We ran r²SCAN on Ti2Pd4Au3 in C2/m and found that its states at Fermi level with spin-orbit coupling is 0.53 per eV per atom.
When YRhAu2 in I-4m2 is calculated with r²SCAN, the states at Fermi level with spin-orbit coupling is 0.37 per eV per atom.
When Sc3NiAu2 in P4/mmm is calculated with r²SCAN, the states at Fermi level with spin-orbit coupling is 0.66 per eV per atom.
When Sn5As4Se in C2/m is calculated with r²SCAN, the states at Fermi level with spin-orbit coupling is 0.44 per eV per atom.
We ran r²SCAN on CrNi8Ir2 in C2/m and found that its states at Fermi level with spin-orbit coupling is 1.12 per eV per atom and its cohesive energy with spin-orbit coupling is 4.78 eV/atom.
When ZrCuAu in P-6m2 is calculated with r²SCAN, the states at Fermi level with spin-orbit coupling is 0.58 per eV per atom.
We ran r²SCAN on Ba3ZnTe2O9 in P-3m1 and found that its states at Fermi level with spin-orbit coupling is 0.018 per eV per atom.
When SrIrV2O8 in P-3m1 is calculated with r²SCAN, the states at Fermi level with spin-orbit coupling is 0.36 per eV per atom.
When HfNi2B2 in I4/mmm is calculated with r²SCAN, the states at Fermi level with spin-orbit coupling is 0.49 per eV per atom and the cohesive energy with spin-orbit coupling is 6.18 eV/atom.
We ran r2SCAN+rVV10 on Rb3PbCe2S6 in C2/m and found that its states at Fermi level with spin-orbit coupling is 0.90 per eV per atom.
When PuOs2Si2 in I4/mmm is calculated with r²SCAN, the states at Fermi level with spin-orbit coupling is 0.75 per eV per atom.
When HfFe2Si2 in I4/mmm is calculated with r²SCAN, the states at Fermi level with spin-orbit coupling is 0.26 per eV per atom and the cohesive energy with spin-orbit coupling is 5.40 eV/atom.
When Sc4MgHf in P4/mmm is calculated with r²SCAN, the states at Fermi level with spin-orbit coupling is 0.66 per eV per atom and the cohesive energy with spin-orbit coupling is 3.93 eV/atom.
When La3Pt5Al6 in Pmmn is calculated with r²SCAN, the states at Fermi level with spin-orbit coupling is 0.47 per eV per atom and the cohesive energy with spin-orbit coupling is 5.30 eV/atom.
We ran r²SCAN on La4Pt2Au5 in P2/m and found that its states at Fermi level with spin-orbit coupling is 0.64 per eV per atom.
We ran r²SCAN on TiPt2Zn2 in Cmmm and found that its states at Fermi level with spin-orbit coupling is 0.39 per eV per atom and its cohesive energy with spin-orbit coupling is 4.22 eV/atom.